With r2SCAN, we obtain for a Si dangling bond (backed by two Si and one O) with added O near the interface of SiO2 on Si0.75Ge0.25(001) strained to Si (0.8 Å into the Si0.75Ge0.25 from interface 2) (remark: one site in one model; one charge is only metastable; a lower structure may be missing; the passivant also bonds to other atoms; the same calculation in HSE06 missed its lab check) a transition level above valence band of Si0.75Ge0.25 (+1/0) of -0.18 eV.